DFT results

crystal  space group  theory  C 2p electron count per atom (filled states)  VBM-referenced center of mass of the occupied C 2p partial DOS [eV]  H 1s electron count per atom (filled states)  VBM-referenced center of mass of the occupied H 1s partial DOS [eV]  O 2p electron count per atom (filled states)  VBM-referenced center of mass of the occupied O 2p partial DOS [eV]
C9H11NO5S  P21, no. 4  r2SCAN+rVV10  2.8  -4.29  0.6  -5.58  4.8  -3.03